DFT results

Ti2AlC MAX phase, vanadium substitutional on Al, 1 of 8 replaced
functional: PBEsol
substitution energy E_sub: 2.1 eV

Zr4NiSn (P4/mcc), Sb substitutional on Sn (Sb_Sn), 1 of 4 replaced
functional: mBEEF
remark: doubtful: it includes the strain energy of another functional's geometry
substitution energy E_sub: -0.5 eV

Zn2SiO4 (I-42d), Mn substitutional on Zn (Mn_Zn), 1 of 12 replaced
functional: r2SCAN+rVV10
substitution energy E_sub: -0.5 eV

Cd2SeTe (P3m1), Bi substitutional on Cd (Bi_Cd) (next to 1 Se and 3 Te), 1 of 16 replaced
functional: MACE-MPA-0+D3(BJ) (machine-learned potential)
substitution energy E_sub: 1.5 eV

NbW6Mo (Cmmm), Cr substituting for W (site 2 of 3), 1 in 24
functional: HSE06
substitution energy E_sub: 1.4 eV

Ta4SnC2As (P-6m2), Hf substitutional on Ta (Hf_Ta) (site 1 of 2), 1 of 16 replaced
functional: HSE06
substitution energy E_sub: -0.8 eV

Cu2CdGeS3Te (Cm), Pb substitutional on Cu (Pb_Cu), 1 of 8 replaced
functional: r²SCAN
substitution energy E_sub: 1.2 eV

Ti3AlC2 MAX phase, Cl substitutional on C (Cl_C), 1 of 16 replaced
functional: r²SCAN
substitution energy E_sub: 1.7 eV